First-principles data

## 4H-SiC (P63mc), O on C's site next to P on Si's site, 4H polytype, charge +1, Cs symmetry
PBEsol at r2SCAN's lattice results
⟨d(O–Si)⟩ over 3 Si neighbors of the defect O: 1.812 angstrom
⟨d(P–C)⟩ over 3 C neighbors of the defect P: 1.843 angstrom